formula; symmetry; system; method; result
intermetallic NiCu3; P4/mmm; neutral Ni antisite on the Cu site (next to 12 Cu), 32-atom cell; r²SCAN+rVV10; DOS within ~0.4 eV of EF 0.750 states/eV per atom
magnesium platinum silver oxide Mg2PtAg3O6; C2/m; -; DFT (LDA); DOS within ~0.4 eV of EF 0.478 states/eV per atom
vanadium platinum telluride VPt3Te8; P-3m1; -; r²SCAN+D3(BJ); "DOS within ~0.4 eV of EF 0.471 states/eV per atom; spin polarization near the Fermi level 41.50 %; maximum site-projected spin moment 2.129 μB"
ordered Ta0.5Nb0.5Sn2; I4/mcm; neutral Nb antisite on the Sn site, 24-atom cell; DFT-PBEsol; DOS within ~0.4 eV of EF 0.620 states/eV per atom
intermetallic Au12Ag3Al; P4/mmm; -; DFT-r2SCAN; DOS within ~0.4 eV of EF 0.286 states/eV per atom
yttrium aluminum selenide Y4AlSe2; Cmcm; -; optPBE-vdW; DOS within ~0.4 eV of EF 0.706 states/eV per atom
MoTi4C4N; R-3m; S substituting for N, 1 in 4; r²SCAN-L; DOS within ~0.4 eV of EF 0.388 states/eV per atom
intermetallic SrMg4In8; C2/m; -; r²SCAN+rVV10; DOS within ~0.4 eV of EF 0.387 states/eV per atom
Pd13Tl9; P-3m1; neutral Pd vacancy (site 4 of 4), 44-atom cell; r²SCAN+SOC; DOS within ~0.4 eV of EF 0.360 states/eV per atom
Ca2CuO3; Immm; La substituting for Ca, 1 in 10; BEEF-vdW; DOS within ~0.4 eV of EF 0.180 states/eV per atom
zinc nickel selenide ZnNi2Se4; I4_1/amd; Al substituting for Zn, 1 in 4; DFT-HSE06; DOS within ~0.4 eV of EF 0.520 states/eV per atom
intermetallic Mg3La4; Cmmm; Sn substituting for Mg, 1 in 12; r²SCAN+SOC; DOS within ~0.4 eV of EF 1.263 states/eV per atom